Calculated properties

| crystal | symmetry | method | perceptual lightness L* | colour parameter a* | b* (CIELAB color) | chroma in the CIE L*a*b* colour space |
|---|---|---|---|---|---|---|
| MgHfZn6 | Amm2 | r2SCAN | 83 | 0.00 | 1 | 1 |
| Hf5TiN5 | C2/m | r2SCAN | 77 | 4 | -1 | 4 |